VWTa2Te8 [P3m1], biaxial ε∥ = +1.6%, (0001) plane / rev-vdW-DF2 / spin polarization ratio near the Fermi energy: -5.54 % / largest local spin magnetic moment μ_spin: 0.924 μB / mean in-plane normal stress in the tension-positive convention: 2.005 GPa